{"compound": "Hf₂PtSe₄Te₂", "system": "two-dimensional structure", "method": "GGA-PBEsol", "remark": "doubtful", "VBM depth below vacuum [eV]": 4.65}
{"compound": "Sc₂ZrGa₂", "system": "slab cut parallel to the (101) plane, around 12 Å in thickness, indices relative to the ordered structure's axes, outermost Ga exchanged for Sn", "method": "GGA-PBEsol", "mean NN distance [Å]": 2.757, "vertical height h between the lowest and highest atoms [Å]": 11.46, "shortest interatomic distance between a substituted site and the remainder of the film [Å]": 2.692}
{"compound": "TiAlN(100) surface", "space_group": "#119", "system": "8.3 Å thick film", "method": "HSE06 hybrid DFT", "D(E) averaged from about 0.2 eV below to about 0.2 eV above EF [states/eV per atom]": 0.354}
{"compound": "TaRuCoGa", "space_group": "F-43m", "method": "GGA-PBEsol", "D(E) averaged from about 0.2 eV below to about 0.2 eV above EF [states/eV per atom]": 0.520, "mean carrier speed at the Fermi energy [10⁵ m/s]": 2.725, "spin polarisation near the Fermi level [%]": 56.23, "shear modulus (VRH average) [GPa]": 71.75, "E_VRH [GPa]": 195.7, "elastic stiffness constant C11 [GPa]": 287.6}